First-principles data

| Compound | Method | Hole barrier from BiF3 into NaF [eV] | Electron barrier from NaF into BiF3 [eV] |
|---|---|---|---|
| Pnma BiF3(010) on Fm-3m NaF(100) | r2SCAN+rVV10 with HSE06 band edges | 0.235 | -2.84 |